Simulation summary

Within HISS, the (10-10) surface of InSbTe2 (R-3m) (3.8 Å film) is found to have an electron work function of 4.97 eV.

Within hybrid DFT (HSE06), a (010)-cut slab of ScHf5C6 (roughly 10 Å in thickness, a {110} face of the cubic parent, outermost hafnium substituted with tantalum) is found to have an electron work function of 4.49 eV.

Within r2SCAN+SOC, a (100)-oriented surface of orthorhombic SrZnGa (No. 44) (d_slab = 9.2 Å) is found to have an electron work function of 3.36 eV.

Within r2SCAN+rVV10, a (100)-oriented surface of tetragonal Ta6CrRu (No. 139) (d_slab = 6.7 Å) is found to have an electron work function of 4.75 eV.